Computed values

1. LaSeTeTl in P-6m2, No. 187: PBEsol CBM effective mass 0.94 m_0